First-principles data

Within PBEsol+DMFT, orthorhombic TiRu$_{2}$RhAl$_{2}$ (space group Cmmm, #65) is found to have a calculated E$_{gap}$ of 0.0 eV.